First-principles data

Crystal  Case  Method  Remark  IE from the bulk valence band edge (P⁺ face) [eV]  Ionization energy from the bulk VBM at the negative polar surface [eV]
unsupported (101) nanosheet comprising 8 cationic layers of orthorhombic Pca21-HfO2  polar along c, each face carrying 4 H2O per 36 Å² cell, with 1 H⁺ fewer on the positive face and 1 more on the negative face  one-shot HSE06 on r2SCAN+rVV10 orbitals and geometries  this method missed its lab check; some molecules are loosely bound and turn easily; sensitive to the arrangement of H; the k-mesh can miss a band edge  7.27  5.67